DFT results

Task: estimate the vdW-DF3-opt2 result for the (100) surface of Pd4Nb (space group I4/m, no. 87) (12.5 Å thin film).
Answer: D(E) averaged from about 0.2 eV below to about 0.2 eV above E_F 0.661 states/eV per atom

Task: estimate the LDA result for a neutral indium-site vacancy (site 3 of 3) in Ga3In3AsSb5 (space group P3m1, no. 156) (36-atom simulation cell, with respect to the elemental phases) (remark: doubtful: it includes the strain energy of another functional's geometry).
Answer: energy of formation 1.9 eV

Q: What does PBEsol give for K substituting for Cs in CsYbCl3 (space group R-3m) (1 in 7)?
A: The substitutional energy is 0.5 eV.

Task: estimate the HISS result for Al3Nb2Hf4C3 (space group C2/c, no. 15).
Answer: D(E) averaged from about 0.4 eV below to about 0.4 eV above E_F 0.270 states/eV per atom

Task: estimate the r²SCAN result for substitutional tantalum on the niobium site (15-fold site) in Sn2AlNb5 (space group C2/c, no. 15) (1/20 substitution).
Answer: mean dopant-site bond length (CN = 15) 3.128 angstrom and per-atom volume change ΔV/V_0 0.019 %

Q: What does OFR2 give for substitutional mercury on the aluminum site (site 4 of 6) in Al6P3As2Sb (space group Cm, no. 8) (1/36 substitution) (remark: doubtful: the moment doesn't fit the electron count, so bands are partly filled on this k-mesh)?
A: The calculated width of the largest electronic gap close to E_F is 0.891 eV and the calculated E_LUMO − E_HOMO is 0.000 eV.

Task: estimate the PBEsol result for substitutional tin on the antimony site (site 1 of 3) in ordered In0.6Al0.4As0.4Sb0.6 (space group R3m, no. 160) (11.1% Sn doping) (remark: doubtful).
Answer: total spin magnetic moment of the cell 0.278 μB and maximum site-projected spin moment 0.032 μB

Task: estimate the r²SCAN result for a neutral Ni-on-S antisite (next to 1 Co, 1 Cu and 2 Ni) in CuCoNiS4 (space group Imma) (28-atom cell, from the pure elements).
Answer: energy of formation 2.3 eV

Task: estimate the r²SCAN result for a neutral Pd vacancy (site 5 of 6) in Pd15AuIn4 (space group P4/mmm) (40-atom cell).
Answer: D(E) averaged from about 0.4 eV below to about 0.4 eV above E_F 0.740 states/eV per atom

Task: estimate the r²SCAN result for substitutional molybdenum on the titanium site (site 1 of 2) in VTi2HfN4 (space group P4mm, no. 99) (1/8 substitution).
Answer: lattice constant a 3.043 angstrom, c-axis lattice parameter 8.629 angstrom, mean dopant-site bond length (CN = 6) 2.180 angstrom and per-atom volume change ΔV/V_0 0.425 %

Q: What does LDA give for a neutral Sn vacancy (10-fold site) in AgSn5 (space group Fmmm) (24-atom cell)?
A: The D(E) averaged from about 0.4 eV below to about 0.4 eV above E_F is 0.473 states/eV per atom.

Task: estimate the r²SCAN result for the (100) surface of CoYSi (space group P4/nmm, no. 129) (9.8 Å thin film).
Answer: D(E) averaged from about 0.2 eV below to about 0.2 eV above E_F 0.536 states/eV per atom

Q: What does PBEsol give for Ba6Zn6Ge3Sn2Si (space group P-62m, no. 189)?
A: The calculated energy gap is 0.0 eV.

Q: What does HISS give for Bi substituting for Sn in GeSiCSn (space group Pmc21) (1 in 8)?
A: The D(E) averaged from about 0.4 eV below to about 0.4 eV above E_F is 0.088 states/eV per atom.

Task: estimate the PET-MAD-S 1.6 (machine-learned potential) result for BiLa2Te (space group I41/amd, no. 141).
Answer: elastic constant C44 10.37 GPa, isotropic Poisson ratio (VRH) 0.309, longitudinal wave speed c_L in a polycrystal 3.263 km/s, polycrystalline transverse sound velocity 1.715 km/s and elastic-constant Debye temperature T_D 173.8 K

Q: What does r2SCAN+D3(BJ) give for neutral interstitial nitrogen in Pd9Ta2Mg (space group P4/mmm, no. 123) (24-atom simulation cell)?
A: The D(E) averaged from about 0.4 eV below to about 0.4 eV above E_F is 0.295 states/eV per atom.

Q: What does HSE06 give for the (100) surface of Ni2Co2Ru (space group C2/m, no. 12) (10.8 Å thin film) (remark: doubtful: the cells may be in different spin or electronic states, so their differences needn't come from the stated change)?
A: The total magnetic moment per atom is 1.5 μ_B/atom.

Q: What does r²SCAN give for a neutral titanium-on-tungsten antisite in WTiB2 (space group Pmc21, no. 26) (32-atom simulation cell)?
A: The D(E) averaged from about 0.4 eV below to about 0.4 eV above E_F is 0.223 states/eV per atom.

Task: estimate the HSE06 result for the (101) surface of Ir4Cu (space group I4/m) (9.6 Å film) (remark: doubtful: it includes the strain energy of another functional's geometry).
Answer: γ_surf 3.0 J/m^2

Task: estimate the r²SCAN result for the (110) surface of Zr4Mn (space group I4/m) (11.0 Å film).
Answer: electron work function 3.6 eV

Q: What does HSE06 give for a neutral cadmium-on-zinc antisite in ordered Mg0.375Cd0.375Zn0.25O (space group C2/m, no. 12) (32-atom simulation cell)?
A: The mean radial displacement of the defect's first coordination shell (positive outward) is 0.088 angstrom and the maximum displacement of a host atom from its unrelaxed position is 0.111 angstrom.

Task: estimate the WC result for the (110) surface of ZnMn2Zr3 (space group P4/mmm, no. 123) (9.0 Å thin film).
Answer: total magnetic moment per atom 0.4 μ_B/atom

Q: What does vdW-DF-C09 give for substitutional chromium on the manganese site in MnWVTi (space group F-43m, no. 216) (1/8 substitution)?
A: The D(E) averaged from about 0.4 eV below to about 0.4 eV above E_F is 1.127 states/eV per atom.

Task: estimate the r²SCAN result for ZrTl4Te4 (space group C2/m, no. 12) (remark: doubtful).
Answer: m_e* 0.49 m_e